Simulation summary

[r²SCAN+U shifted to the HSE06 gap] Fe3O2F4 [Pm]: theoretical absorption edge offset above E_g = 0.65 eV, photon energy hν at the 10 per micron onset of direct absorption = 2.83 eV, direct absorption coefficient at 589 nm = 0.27 per μm, ideal solar cell efficiency η (thickness L = 0.5 μm, direct absorption) = 9.0 %
[r²SCAN+rVV10 shifted to the HSE06 gap] K2LaNpTe4 [P2/m]: theoretical absorption edge offset above E_g = 0.28 eV, photon energy hν at the 10 per micron onset of direct absorption = 2.35 eV, direct absorption coefficient at 589 nm = 2.8 per μm, ideal solar cell efficiency η (thickness L = 0.5 μm, direct absorption) = 23.4 %
[r²SCAN+rVV10 shifted to the HSE06 gap] tetragonal Cs2CaEuBi2 [P-4m2]: theoretical absorption edge offset above E_g = 0.18 eV, photon energy hν at the 10 per micron onset of direct absorption = 3.18 eV, direct absorption coefficient at 589 nm = 4.7 per μm, ideal solar cell efficiency η (thickness L = 0.5 μm, direct absorption) = 24.9 %
[r²SCAN shifted to the HSE06 gap] triclinic SrPdVO5 [P-1]: theoretical absorption edge offset above E_g = 0.04 eV, photon energy hν at the 10 per micron onset of direct absorption = 1.87 eV, ideal solar cell efficiency η (thickness L = 0.5 μm, direct absorption) = 25.1 %